Calculated properties

RPBE at r2SCAN's lattice run on ordered Hf₀.₅Zr₀.₅O₂ (Pc, no. 7), interstitial hydrogen neighboring a tungsten dopant on a hafnium site, polar orthorhombic polymorph, Hf/Zr ordered in alternate (001) layers, net charge 0, local symmetry C1 finished: H–W bond length at the defect = 1.677 Å